Computed values

1. Sn3S3Te2Se, sheet: GGA-PBE (remark: doubtful: the cell and its end members may not have kept one structure) mixing enthalpy ΔH_mix with respect to SnSSe and SnSTe in the same 2D structure -0.168 meV per atom